1. Ni₄Co₃Mo (#139): TASK net magnetization 0.9 μB/atom
2. CoMoTi₂ (#123): hybrid DFT (HSE06) net magnetization 0.1 μB/atom